Calculated properties

Within HSE06 ΔSCF on r2SCAN+rVV10 geometries, a Cl atom (bonded to Ge of the surface; one of 2 alike) of reacted Cl2 (split into 2 × Cl (on Ge)) on bare Ge(100) p(2×2) surface with tilted dimers (surface concentration Γ = 0.78 nm⁻²) (remark: not checked against measurements; other products may be lower) is found to have a Cl 2p3/2 core-level shift with respect to Cl bound to another Cl in gaseous Cl2 of -4.87 eV.
A C atom (bonded to 3 C and P) of gaseous (tert-butyl)phosphine (PH2(tBu)) (isolated molecule) was studied in r2SCAN ΔSCF on r2SCAN+rVV10 geometries, where its C 1s binding energy (referenced to the vacuum level, calibrated to one measured line) equals 290.77 eV, its C 1s chemical shift referenced to the carbon atom bonded to 4 H in the free CH4 molecule equals -0.07 eV, its C 1s binding-energy shift excluding final-state relaxation, relative to C coordinated to 4 H in gaseous CH4 equals 1.33 eV and its screening contribution to the C 1s binding energy shift with respect to C bound to 4 H atoms in gaseous CH4 equals -1.40 eV.
An O atom (bonded to 2 In and 2 Zn; 2.99 Å from the defect) at an O vacancy holding one H (charge +1; as H on metal; the missing O was bonded to 1 In, 1 Ga and 1 Zn; nearest metals Ga at 1.8 Å, Zn at 1.9 Å, In at 2.2 Å, In at 3.5 Å and Ga at 3.5 Å) in amorphous InGaZnO_x (In/Ga/Zn molar ratio 2/1/2) was studied in LAK on r2SCAN geometries (remark: such values missed their lab check; a learned potential made the glass), where its ¹⁷O quadrupolar coupling constant C_Q equals 3.43 MHz.
Within scalar-relativistic LDA, an isolated V⁰–Lu⁰ atom pair (lowest-lying state found, measured from the free-atom dissociation limit) (remark: not checked against measurements) is found to have a pair potential V(r) at r = 0.7 Å of 613.5 eV, a pair potential V(r) at r = 0.8 Å of 348.8 eV, a pair potential V(r) at r = 0.9 Å of 201.2 eV, a pair potential V(r) at r = 1 Å of 119.0 eV, a pair potential V(r) at r = 1.1 Å of 71.87 eV and a pair potential V(r) at r = 1.2 Å of 43.53 eV.
Within r2SCAN+rVV10, the reaction Si-H + HF → Si-F + H2 of one molecule with one Si-H bond in Si44N62H26 supercell representing amorphous SiN:H with 20 at% H (at one 1.48 Å bond picked for a low transition state, with the attacked Si bonded to H at 1.48, N at 1.69, N at 1.72 and N at 1.78 Å, and the leaving H to 1 Si, with the molecule beside it, before it reacts) (remark: the glass is a bond-switching model) is found to have an atoms-in-molecules (AIM) charge on the Si undergoing attack of 3.00 e, a Bader charge of the leaving hydrogen of -0.68 e, a net Bader charge on the reacting molecule's F of -0.80 e and a QTAIM charge of the transferred H atom of 0.70 e.
Within HSE06 on r2SCAN geometries, an O atom (bonded to 2 In and 1 Ga at 1.84 to 2.18 Å) in amorphous InGaZnO_x (In/Ga/Zn molar ratio 4/2/3) (quenched, defect-free, sample ID 5) (remark: such values missed their lab check; a learned potential made the glass) is found to have a ¹⁷O quadrupolar coupling constant C_Q of 5.97 MHz.
HfCl4 adsorbed on a full inhibitor layer of butanal (bound by butanal → C4H7O* + ½ H2; 5.9 per nm²) on bare Mo(110) surface (surface cell area 1.54 nm²) was studied in optB88-vdW//r2SCAN+rVV10 (remark: not checked against measurements), where its molecular adsorption energy (negative if bound) equals -0.60 eV.
Within rev-vdW-DF2//r2SCAN+rVV10, the reaction [C2F3O2]* + HfCl4 → Cl* + [C2F3O2]HfCl3* at a full inhibitor layer of CF3COOH (bound by CF3COOH + OH* → C2O2F3* + H2O; 4.2 per nm²), less one molecule per cell, on amorphous HfO2 surface bearing 6.7 OH groups per nm² (surface cell area 1.19 nm²) (remark: not checked against measurements; an unconfirmed saddle; one patch of a glass that a learned potential made) is found to have an E_TS − E(separated reactants) of 0.19 eV and an E_a from the adsorbed state of 0.72 eV.
the gas-phase abstraction CuI + H → Cu + HI was studied in transition-state theory with Eckart tunneling on ωB97M-V//ωB97X-D3(BJ) (remark: not checked against measurements; in ωB97M-V at 300 °C it's limited by collisions, so only an upper bound; overstated, as the saddle lies below the reactants; the pair may be trapped as a complex), where its base-10 logarithm of the high-pressure-limit probability of reaction per collision at 100 °C equals 0.0, its base-10 logarithm of the high-pressure-limit probability of reaction per collision at 200 °C equals 0.0, its base-10 logarithm of the high-pressure-limit probability of reaction per collision at 300 °C equals -0.1 and its base-10 logarithm of the high-pressure-limit probability of reaction per collision at 400 °C equals -0.1.
the silicon nitride wet-etch step in which aqueous H3O⁺ breaks the Si-N bond of the model cluster Si(OH)3-NH2 by acid hydrolysis (6 additional explicit water molecules, 1 M etchant, associative mechanism) was studied in LC-ωPBE-D3(BJ)/SMD//B3LYP-D4 (remark: this method missed its lab check), where its free energy of the pre-reaction complex with respect to the isolated reactants at 25 °C equals -11.0 kJ mol⁻¹, its ΔG‡(TS1) vs. separated reactants (Si–O formation, 25 °C) equals 8.3 kJ mol⁻¹, its Gibbs energy change from the separated reactants to the first intermediate (adduct) at 25 °C equals -15.3 kJ mol⁻¹, its G(INT2, adduct) − G(separated reactants) at 25 °C equals -9.0 kJ mol⁻¹, its TS3 free energy vs. free reactants (Si-N bond rupture, 25 °C) equals 15.3 kJ mol⁻¹ and its ΔG_PC relative to isolated reactants (T = 25 °C) equals -74.4 kJ mol⁻¹.
a single Sn adatom on α-cristobalite SiO2(101) with 4.9 single silanols per nm² (prior to any reaction with the substrate) was studied in HSE06+D3(BJ)//r2SCAN+rVV10 (remark: the same calculation in r2SCAN+rVV10 missed its lab check), where its energy gain on adsorption of an isolated atom, E(slab) + E(free atom) − E(adatom/slab) equals 0.79 eV.
Within DFT (LDA), AlN in the flat-layer P6_3/mmc-type hexagonal structure (planarity imposed), 8.33% of cation sites occupied by Er (zero pressure, one Al44Er4N48 SQS) (remark: not checked against measurements) is found to have an a-axis lattice parameter of 3.332 Å and a unit-cell edge c of 4.191 Å.
An O atom (neighbours Zn at 1.94 Å (which has 4 O), Zn at 1.94 Å (4 O), Zn at 2.00 Å (4 O), In at 2.25 Å (5 O)) in amorphous InGaZnO_x (In/Ga/Zn molar ratio 1/1/2) (quenched, defect-free, sample ID 1) was studied in r2SCAN ΔSCF (remark: not checked against measurements; a learned potential made the glass), where its O 1s binding energy relative to the average for oxygen in the defect-free film equals -0.29 eV.
Mg-substituted polar orthorhombic HfO2 with Mg on 3.12% of cation sites and 1.56% of the O sites vacant to compensate it (+1% biaxially strained (111) film, disorder represented by a single Hf31MgO63 SQS, concerted polarization flip along the tetragonal pathway) was studied in DFT (LDA) (remark: not checked against measurements; the tetragonal structure is distorted), where its ferroelectric switching barrier equals 58.8 meV per formula unit, its end-point energy difference of the switching path (final minus initial) at fixed dopant arrangement equals 7.6 meV per formula unit and its switched charge density along c divided by two (P_s) equals 50.6 μC/cm².
Within harmonic transition-state theory on optB88-vdW//rev-vdW-DF2, the reaction Ir(acac)(CO)2* → Ir(CH3C(O)CC(CH3)O)(CO)2* + H* on Ir(111) precovered with 7.4 O per nm² (1.61 nm² cell, acac: acetylacetonate) (remark: the same calculation in rev-vdW-DF2 missed its lab check on clean surfaces' barriers; may be too fast, as any rise to the separated fragments isn't counted) is found to have a log10 of the forward rate constant in s⁻¹ at 200 °C of -1.2, a log10 of the forward rate constant in s⁻¹ at 300 °C of 1.2, a log10 of the forward rate constant in s⁻¹ at 400 °C of 2.9 and a log10 of the reactive sticking coefficient at 300 °C, neglecting site blocking by the layer of -5.3.
The reaction Sc* + 3 F* + 2 Hacac(g) → Sc vacancy + ScF(acac)2(g) + 2 HF(g) at a top Sc atom (originally bonded to 6 F) on ScF3(100) at its sixfold site (1.62 nm² cell) was studied in HSE06-D3(BJ)//r2SCAN+rVV10 (remark: r2SCAN+rVV10 missed its lab check on which materials etch; includes a rearrangement of the surface; the vacancy's form may be peculiar to r2SCAN+rVV10), where its overall reaction energy per atom removed equals 3.84 eV.
The reaction aniline → NHPh* + H* (by N-H scission) on bare Pt(111) surface (surface cell area 1.07 nm², p = 10 Pa) was studied in transition-state theory on optB88-vdW//r2SCAN+rVV10 (remark: r2SCAN+rVV10 missed its lab check on sticking probabilities; its electronic state is in doubt), where its activation energy of the reaction from the adsorbed state, from the local Arrhenius slope at 250 °C equals 0.95 eV, its common logarithm of the forward reaction rate coefficient (per second, from the adsorbed state) at 250 °C equals 3.4, its log10 k_r (reverse reaction, k_r in s⁻¹) at 250 °C equals 9.1 and its log10 of the reaction probability at 250 °C equals 0.0.
Within DFT-r2SCAN, a Zn atom (bonded to 4 O; to 5 O without the defect; 2.49 Å from the defect) at an O vacancy holding one H (charge -1; as H on metal; the missing O was bonded to 1 In, 1 Ga and 2 Zn; nearest metals Ga at 1.7 Å, Zn at 1.9 Å, In at 2.4 Å, Zn at 2.5 Å and Ga at 3.5 Å) in melt-quenched amorphous InGaZnO4 (quench rate 3 K/ps) (remark: such values missed their lab check; a learned potential made the glass; it may ionize in a larger cell; metals trap two of the electrons, and in HSE06 such forms are almost never as stable as charge +1) is found to have a ⁶⁷Zn quadrupolar coupling constant C_Q of -36.3 MHz and an EFG tensor asymmetry of 0.59.
Within DFT-HSE06, Si-site Nb in 4H-SiC (P63mc) (polytype 4H, cubic (k) Si lattice site, charge state q = +1) (remark: from a small supercell, whose images affect the defect strongly) is found to have an interatomic separation r(Nb-C) for the 3 C atoms closest to Nb of 2.00 Å, a harmonic niobium–carbon stretch constant for the 3 closest carbon atoms of 15.8 eV/Å², a 4th shortest Nb–C interatomic distance of 2.03 Å and a Nb–C stretching force constant for the 4th nearest C atom of 14.0 eV/Å².
the gas-phase dissociation AlMe3(AsH3) → AlMe3 + AsH3 was studied in ωB97M-V//ωB97X-D3(BJ) (remark: not checked against measurements), where its bond dissociation energy at 0 K equals 0.30 eV.
Within a collision-limit estimate on CCSD(T)//PBE0-D3(BJ), the gas-phase reaction BCl2(StBu) → BCl2 + StBu (remark: not checked against measurements) is found to have a log10 of an upper bound on the high-pressure rate constant in s⁻¹ at 200 °C of -27.2, a log10 of an upper bound on the high-pressure rate constant in s⁻¹ at 300 °C of -19.0 and a log10 of an upper bound on the high-pressure rate constant in s⁻¹ at 400 °C of -13.3.
Within binary-encounter-Bethe (BEB) theory on Hartree-Fock orbitals with an ωB97M-V threshold, gaseous Zr(vinyl)(OMe)3 (name: trimethoxo(vinyl)zirconium) (remark: not checked against measurements; Hartree-Fock's electronic state may differ from DFT's) is found to have an electron-impact total ionization cross section (TICS) at 70 eV of 21.5 Å², an electron-impact total ionization cross section (TICS) at 100 eV of 21.3 Å², an electron-impact total ionization cross section (TICS) at 200 eV of 17.5 Å², an electron-impact total ionization cross section (TICS) at 500 eV of 10.5 Å² and an electron-impact total ionization cross section (TICS) at 1000 eV of 6.43 Å².
A recoiling S atom in WS2 (2H polytype, bonded to 3 W, 150-atom cell at 0 K, at r2SCAN+rVV10's lattice, kicked about 3° off the line of one of its bonds, away from that neighbour, 98° from pointing at a bonded neighbour, 133° from the c axis, on a line that passes 0.3 Å from the S atom 4.8 Å ahead, one trajectory after a recoil of 9.95 eV) was studied in r2SCAN molecular dynamics, where its ΔE_pot at 4.23 fs (relative to the pristine crystal) equals 0.59 eV, its ΔE_pot at 5.73 fs (relative to the pristine crystal) equals 0.97 eV, its ΔE_pot at 8.83 fs (relative to the pristine crystal) equals 1.90 eV, its ΔE_pot at 12.12 fs (relative to the pristine crystal) equals 2.94 eV, its ΔE_pot at 17.55 fs (relative to the pristine crystal) equals 4.54 eV and its ΔE_pot at 26.18 fs (relative to the pristine crystal) equals 6.42 eV.
Cu on In's site in bixbyite In2O3 (Ia-3) (on the In site with 6 O neighbours at a mean 2.18 Å, net spin 3 μB at charge +1 and 2 μB at charge 0) was studied in HSE06 + one-dimensional multiphonon theory (remark: the spin is unsure; other routes probably dominate; such values missed their lab check badly, and real capture can be far faster), where its σ_n (direct multiphonon, 300 K, q = +1) equals 5.5e-20 cm², its σ_n (direct multiphonon, 150 K, q = +1) equals 4.1e-21 cm², its σ_n (direct multiphonon, 450 K, q = +1) equals 3.8e-19 cm², its direct multiphonon electron capture coefficient at room temperature for the defect in charge state +1 equals 1.4e-12 cm³/s and its activation energy of the electron capture cross-section near 300 K, charge state +1 equals 0.12 eV.